- wurtzite AlN, Mg(Al)-Zr(Al) pair, charge +1, spin 1/2, about Cs symmetry, nucleus: Al with 4 N at 1.87 to 1.91 Å, 1.91 Å from the atom with the most spin, mean of 2 alike: HSE06 ²⁷Al C_Q 5.97 MHz, asymmetry parameter η 0.35, spin density integrated over the atom's Voronoi cell -0.004 electrons, l = 0 projected spin population in the atom's PAW sphere -0.003 electrons, p-orbital spin population in the atom's PAW sphere -0.005 electrons, d-projected spin magnetization within the atom's PAW sphere 0.004 electrons
- alpha-Al₂O₃ in R3̄c, C(O)-Y(Al) pair, charge -1, spin 1/2, about C1 symmetry, nucleus: Al with 5 O at 1.85 to 2.04 Å and 1 C at 1.91 Å, 1.91 Å from the atom with the most spin: DD-PBE0 on HSE06 geometries ²⁷Al C_Q -14.7 MHz, spin density integrated over the atom's Voronoi cell 0.011 electrons